TiBaO3 (space group No. 20), hydrogen incorporated on the oxygen sublattice (site 5 of 5), 1/18 substitution by hybrid DFT (HSE06) -> theoretical widest gap near the Fermi level 3.409 eV, theoretical gap between filled and empty levels 0.000 eV [experiment: TiBaO3 (P4mm): band gap = 3.3 eV (n-type)]
HfGeO4 (space group No. 15), silver incorporated on the hafnium sublattice, 1/4 substitution by hybrid DFT (HSE06) -> theoretical widest gap near the Fermi level 4.033 eV, theoretical gap between filled and empty levels 1.114 eV, net spin moment of the cell 1 μB, largest spin moment on one atom 0.310 μB
Cd5MgTe6 (space group No. 115), iodine incorporated on the tellurium sublattice (site 1 of 3), 1/12 substitution by DFT (PBEsol) -> theoretical widest gap near the Fermi level 0.741 eV, theoretical gap between filled and empty levels 0.000 eV
Mg2In3GaO8 (space group R-3m), neutral Mg-on-In antisite, 56-atom cell by DFT (LDA) (remark: doubtful: the moment doesn't fit the electron count, so bands are partly filled on this k-mesh) -> theoretical widest gap near the Fermi level 1.924 eV, theoretical gap between filled and empty levels 0.000 eV
AlGa3As2Sb2 (space group No. 38) by r2SCAN+D3(BJ)-ATM -> theoretical widest gap near the Fermi level 0.432 eV, theoretical gap between filled and empty levels 0.432 eV
rhombohedral BiAlO3 (space group R3c), Li substituting for Al, 1 in 8 by DFT (r2SCAN) -> theoretical widest gap near the Fermi level 3.020 eV, theoretical gap between filled and empty levels 0.441 eV
AlInN2 (space group No. 31), neutral nitrogen vacancy (site 3 of 4), 32-atom simulation cell by DD-RSH-CAM -> theoretical widest gap near the Fermi level 2.058 eV, largest spin moment on one atom 0.032 μB [experiment: Al0.5In0.5N (alloy, wurtzite, P63mc): optical gap = 2.56 eV (film, sputtered on sapphire, degenerate n-type 10^20-10^21 cm-3, Burstein-Moss shifted)]
SnHfMg4O8 (space group No. 216), neutral oxygen vacancy (next to 3 Mg and 1 Sn), 28-atom simulation cell by AM05 -> theoretical widest gap near the Fermi level 1.789 eV, theoretical gap between filled and empty levels 1.789 eV
thortveitite-type Sc2Ge2O7 by WC -> theoretical widest gap near the Fermi level 4.375 eV, theoretical gap between filled and empty levels 4.375 eV
Sn2Be2P3As (space group No. 5) by hybrid DFT (HSE06) -> theoretical widest gap near the Fermi level 1.475 eV, theoretical gap between filled and empty levels 1.475 eV
Cd5PbS3Te3 (space group No. 8), neutral sulfur-on-tellurium antisite defect (next to 4 Cd), 36-atom simulation cell by hybrid DFT (HSE06) -> theoretical widest gap near the Fermi level 1.589 eV, theoretical gap between filled and empty levels 1.589 eV
Mo2VSe5Te, sheet by hybrid DFT (HSE06) -> theoretical widest gap near the Fermi level 0.678 eV, theoretical gap between filled and empty levels 0.678 eV, largest spin moment on one atom 1.286 μB